DFT results

Q: What does r²SCAN+U+rVV10 give for Cs$_2$InTiCl$_6$ in Immm?
A: The mean Bader charge (Cs) is 0.89 e, the mean Bader charge (In) is 0.85 e, the mean Bader charge (Ti) is 1.90 e and the mean Bader charge (Cl) is -0.76 e.

Q: What does r²SCAN+U+rVV10 give for Cr$_2$MoO$_8$ in Cmm2?
A: The mean Bader charge (Cr) is 2.15 e, the mean Bader charge (Mo) is 2.91 e and the mean Bader charge (O) is -0.90 e.

Q: What does DFT (r2SCAN) give for BaRhPdSi$_2$ in I$\bar{4}$m2?
A: The mean Bader charge (Ba) is 1.29 e, the mean Bader charge (Rh) is -0.96 e, the mean Bader charge (Pd) is -0.82 e and the mean Bader charge (Si) is 0.24 e.

Task: estimate the DFT (r2SCAN) result for Sr$_2$MgPt$_4$Sb$_3$ in P$\bar{4}$m2.
Answer: mean Bader charge (Sr) 1.44 e, mean Bader charge (Mg) 1.55 e, mean Bader charge (Pt) -1.29 e and mean Bader charge (Sb) 0.25 e

Task: estimate the DFT (r2SCAN) result for NiPdSi$_2$ in Pmc2$_1$.
Answer: mean Bader charge (Ni) -0.47 e, mean Bader charge (Pd) -0.65 e and mean Bader charge (Si) 0.56 e

Q: What does DFT (r2SCAN) give for Zr$_5$Bi in P$\bar{6}$2m?
A: The mean Bader charge (Zr) is 0.27 e and the mean Bader charge (Bi) is -1.36 e.

Q: What does r²SCAN+U give for Ra$_2$MnSi$_2$O$_7$ in P$\bar{4}$2$_1$m?
A: The mean Bader charge (Ra) is 1.68 e, the mean Bader charge (Mn) is 1.51 e, the mean Bader charge (Si) is 3.30 e and the mean Bader charge (O) is -1.64 e.

Task: estimate the DFT (r2SCAN) result for Mn$_7$GeN$_2$ in P4/mmm.
Answer: mean Bader charge (Mn) 0.61 e, mean Bader charge (Ge) -0.96 e and mean Bader charge (N) -1.66 e

Q: What does DFT (r2SCAN) give for Sc$_3$IrZn$_3$Ge$_2$ in P$\bar{6}$2m?
A: The mean Bader charge (Sc) is 1.57 e, the mean Bader charge (Ir) is -1.78 e, the mean Bader charge (Zn) is 0.05 e and the mean Bader charge (Ge) is -1.54 e.

Q: What does DFT (r2SCAN) give for HfZr$_2$NiPd$_3$As$_4$ in Pm?
A: The mean Bader charge (Hf) is 1.69 e, the mean Bader charge (Zr) is 1.69 e, the mean Bader charge (Ni) is -0.17 e, the mean Bader charge (Pd) is -0.47 e and the mean Bader charge (As) is -0.87 e.

Task: estimate the DFT (r2SCAN) result for La$_6$Ag$_5$Au in Cmmm.
Answer: mean Bader charge (La) 1.35 e, mean Bader charge (Ag) -1.28 e and mean Bader charge (Au) -1.72 e

Task: estimate the DFT (r2SCAN) result for Sc$_3$AuGe$_3$ in C2/m.
Answer: mean Bader charge (Sc) 1.52 e, mean Bader charge (Au) -1.26 e and mean Bader charge (Ge) -1.10 e

Q: What does r²SCAN+rVV10 give for Sn3Bi3Sb in P-1?
A: The mean Bader charge (Sn) is 0.11 e, the mean Bader charge (Bi) is -0.03 e and the mean Bader charge (Sb) is -0.25 e.

Task: estimate the DFT (r2SCAN) result for Ca3ZnO4 in Pmn21.
Answer: mean Bader charge (Ca) 1.53 e, mean Bader charge (Zn) 1.23 e and mean Bader charge (O) -1.45 e

Task: estimate the DFT (r2SCAN) result for SrPt$_3$Ge in I4mm.
Answer: mean Bader charge (Sr) 1.44 e, mean Bader charge (Pt) -0.67 e and mean Bader charge (Ge) 0.57 e

Q: What does r²SCAN+rVV10 give for Rb$_2$OsO$_3$ in P6$_3$/m?
A: The mean Bader charge (Rb) is 0.86 e, the mean Bader charge (Os) is 1.46 e and the mean Bader charge (O) is -1.06 e.

Task: estimate the r²SCAN+rVV10 result for SrB$_2$Cl$_8$ in C2/c.
Answer: mean Bader charge (Sr) 1.64 e, mean Bader charge (B) 2.04 e and mean Bader charge (Cl) -0.71 e

Task: estimate the DFT (r2SCAN) result for Na$_5$YbNbP$_4$ in Cc.
Answer: mean Bader charge (Na) 0.82 e, mean Bader charge (Yb) 1.45 e, mean Bader charge (Nb) 1.36 e and mean Bader charge (P) -1.73 e

Task: estimate the DFT (r2SCAN) result for CrMn2InN in P4/mmm.
Answer: mean Bader charge (Cr) 0.77 e, mean Bader charge (Mn) 0.71 e, mean Bader charge (In) -0.50 e and mean Bader charge (N) -1.69 e

Task: estimate the DFT (r2SCAN) result for Y$_2$CuGa$_2$ in C2/m.
Answer: mean Bader charge (Y) 1.61 e, mean Bader charge (Cu) -0.84 e and mean Bader charge (Ga) -1.19 e

Q: What does DFT (r2SCAN) give for alpha-Ce$_3$Al?
A: The mean Bader charge (Ce) is 0.41 e and the mean Bader charge (Al) is -1.22 e.

Task: estimate the DFT (r2SCAN) result for Ca$_7$Sb$_3$O$_2$ in I4/mmm.
Answer: mean Bader charge (Ca) 1.38 e, mean Bader charge (Sb) -2.19 e and mean Bader charge (O) -1.55 e

Q: What does r²SCAN+rVV10 give for IrPdBi$_6$ in R$\bar{3}$?
A: The mean Bader charge (Ir) is -0.91 e, the mean Bader charge (Pd) is -0.52 e and the mean Bader charge (Bi) is 0.24 e.

Task: estimate the r²SCAN+rVV10 result for RaSr$_3$I$_8$ in R$\bar{3}$m.
Answer: mean Bader charge (Ra) 1.54 e, mean Bader charge (Sr) 1.55 e and mean Bader charge (I) -0.77 e

Q: What does DFT (r2SCAN) give for Ca3C3S in Cm?
A: The mean Bader charge (Ca) is 1.47 e, the mean Bader charge (C) is -0.96 e and the mean Bader charge (S) is -1.52 e.

Task: estimate the DFT (r2SCAN) result for Y$_3$Hf$_3$Rh$_9$Si$_2$ in P$\bar{6}$2m.
Answer: mean Bader charge (Y) 1.75 e, mean Bader charge (Hf) 1.64 e, mean Bader charge (Rh) -1.26 e and mean Bader charge (Si) 0.59 e

Task: estimate the DFT (r2SCAN) result for LaHfZrIr$_2$ in I$\bar{4}$m2.
Answer: mean Bader charge (La) 1.47 e, mean Bader charge (Hf) 1.42 e, mean Bader charge (Zr) 1.44 e and mean Bader charge (Ir) -2.16 e

Q: What does DFT (r2SCAN) give for Au$_5$ZnIn in Cmcm?
A: The mean Bader charge (Au) is -0.31 e, the mean Bader charge (Zn) is 0.66 e and the mean Bader charge (In) is 0.90 e.

Task: estimate the DFT (r2SCAN) result for LaNiCuGa$_5$ in Imm2.
Answer: mean Bader charge (La) 1.50 e, mean Bader charge (Ni) -0.66 e, mean Bader charge (Cu) -0.55 e and mean Bader charge (Ga) -0.06 e

Q: What does DFT (r2SCAN) give for LaBC in P2$_1$2$_1$2$_1$?
A: The mean Bader charge (La) is 1.55 e, the mean Bader charge (B) is 0.88 e and the mean Bader charge (C) is -2.43 e.

Task: estimate the DFT (r2SCAN) result for Mo6Cr7 in R-3m.
Answer: mean Bader charge (Mo) 0.05 e and mean Bader charge (Cr) -0.04 e

Task: estimate the r²SCAN+rVV10 result for Sr5As3 in P63/mcm.
Answer: mean Bader charge (Sr) 1.31 e and mean Bader charge (As) -2.06 e